First-principles data

With HSE06 ΔSCF on r2SCAN+rVV10 geometries, we obtain for a surface O atom (bonded to H and Zr, and to Al of the adsorbate; 0.2 Å above the adsorbate-free surface's top heavy atom) beside intact adsorbed AlMe2Cl on hydroxylated monoclinic ZrO2(-111), with 4.5 bridging OH per nm² (coverage 0.75 per nm²) (remark: its lab check passed, but had no case like this; partly dissociated, with a bond stretched by over 18%; a bond of the surface opens) a core-level O 1s binding energy (from the vacuum level of the adsorbate-free surface, calibrated to one measured line) of 536.41 eV and a core-level O 1s binding-energy shift (relative to the substrate's own line) of 1.78 eV.
With PBEsol ΔSCF on r2SCAN+rVV10 geometries, we obtain for an O atom (in C4H13HfN2O; bonded to H and Hf; accepting 2 H bonds from O) of the adsorbed product of the step O-Hf(NMe2)3* + H2O → O-Hf(NMe2)2(OH)* + HNMe2 (earlier: Hf(NMe2)4 binds at O-H and loses NMe2 as HNMe2) on a-HfO₂ with OH coverage of 6.7 nm⁻² (coverage 0.84 per nm²) (remark: its lab check passed, but had no case like this; one small patch, and a learned potential made the glass; the product may have lower forms) a core-level O 1s binding energy (from the vacuum level of the adsorbate-free surface, calibrated to one measured line) of 536.09 eV and a core-level O 1s binding-energy shift (relative to the substrate's own line) of 1.58 eV.
With HSE06 ΔSCF on r2SCAN+rVV10 geometries, we obtain for a surface O atom (bonded to Si, and to V of the adsorbate; level with the adsorbate-free surface's top heavy atom) beside the adsorbed product of the step O-VOCl2* + H → O-VOCl* + HCl (earlier: VOCl3 binds at O-H and loses Cl as HCl) on SiO₂(101) (α-cristobalite, single SiOH: 4.9 nm⁻²) (coverage 0.61 per nm²) (remark: its lab check passed, but had no case like this; the product may have lower forms) a core-level O 1s binding energy (from the vacuum level of the adsorbate-free surface, calibrated to one measured line) of 536.94 eV and a core-level O 1s binding-energy shift (relative to the substrate's own line) of -1.01 eV.
With HSE06 ΔSCF on r2SCAN+rVV10 geometries, we obtain for a surface O atom (bonded to H and 2 Al, and to Ni of the adsorbate; donating 2 H bonds to O; 0.1 Å above the adsorbate-free surface's top heavy atom) beside the adsorbed product of the step Ni(CO)4 → Ni(CO)3* + CO on hydroxylated α-Al2O3(0001), with 15.3 bridging OH per nm² (coverage 0.73 per nm²) (remark: its lab check passed, but had no case like this; the product may have lower forms) a core-level O 1s binding energy (from the vacuum level of the adsorbate-free surface, calibrated to one measured line) of 535.68 eV and a core-level O 1s binding-energy shift (relative to the substrate's own line) of 1.52 eV.
Calculations on a surface O atom (bonded to H and 2 Zn; 0.1 Å above the adsorbate-free surface's top heavy atom) beside the adsorbed product of the step OH* + AcOH → OAc* + H2O on hydroxylated w-ZnO(0001) with a bridging OH coverage of 5.6 nm⁻² (coverage 0.92 per nm²) with HSE06 ΔSCF on r2SCAN+rVV10 geometries (remark: the slab has an unscreened polarization field; the slab's own field lowers the top's lines by roughly 0.2 eV against the substrate's; the product may have lower forms) yield a core-level O 1s binding energy (from the vacuum level of the adsorbate-free surface, calibrated to one measured line) of 534.25 eV and a core-level O 1s binding-energy shift (relative to the substrate's own line) of 1.14 eV.